DFT results

Calculations on the neutral oxygen vacancy in sinoite (disilicon dinitride oxide) (40-atom cell, μ$_i$ = μ$_i$(pure element)) with MACE-MPA-0 (machine-learned potential) yield a formation energy of 6.1 eV. With PET-OMAD-S (machine-learned potential), we obtain for a neutral gallium-on-antimony antisite (site 3 of 5) in InGa$_4$Sb$_5$ in Cm (30-atom cell, μ$_i$ = μ$_i$(pure element)) a formation energy of 1.2 eV.